Simulation summary

Al$_5$Rh$_4$Ta [P4/mmm] was studied in r²SCAN, where its bulk modulus K equals 202 GPa.

Ag$_8$Al$_4$Tb [I4/mmm] was studied in r²SCAN, where its bulk modulus K equals 101 GPa.

Within r²SCAN, Cu$_{20}$Sb$_{11}$Sr$_3$ [F$\bar{4}$3m] is found to have a bulk modulus K of 72 GPa.

As measured, Pd4Si (amorphous) has a bulk modulus of 182 GPa (298 K, metallic glass, derived from measured elastic constants). Within r²SCAN, Pd$_4$Si [Cmmm] is found to have a bulk modulus K of 176 GPa.

AuMg$_3$ [P$\bar{3}$c1] was studied in r²SCAN, where its bulk modulus K equals 64 GPa.

τ-B$_6$Co$_{21}$Ta$_2$ was studied in r²SCAN, where its bulk modulus K equals 243 GPa.

Y3InO6 [Ia-3] was studied in r2SCAN+rVV10, where its bulk modulus K equals 154 GPa.

Within r²SCAN, AlAs$_2$Na$_3$ [Ibam] is found to have a bulk modulus K of 25 GPa.

orthorhombic La$_2$O$_7$Ti$_2$ [Cmc2$_1$] was studied in r²SCAN, where its bulk modulus K equals 141 GPa.

Mn$_2$O$_8$Te$_3$ [C2/c] was studied in r²SCAN, where its bulk modulus K equals 45 GPa.

Within r²SCAN, BiCu$_3$Ni$_4$O$_{12}$ [Im$\bar{3}$] is found to have a bulk modulus K of 220 GPa.

Cu3TaTe4 [P-43m] was studied in r2SCAN+rVV10, where its bulk modulus K equals 38 GPa.